{"formula": "c-In2O3", "case": "complex of Zn incorporated on the In sublattice and Al incorporated on the In sublattice, charge -1, on the In site with 6 O at 2.18 Å and the In site with 6 O at 2.13 to 2.23 Å", "xc": "r2SCAN", "remark": "such values missed their lab check, which had only other elements", "initial-state In 3d binding-energy shift from the perfect crystal (mean over 2 atoms 2.8 Å from the defect's centre) [eV]": -0.41, "initial-state In 3d binding-energy shift from the perfect crystal (mean over 2 atoms 4.4 Å from the defect's centre) [eV]": -0.24}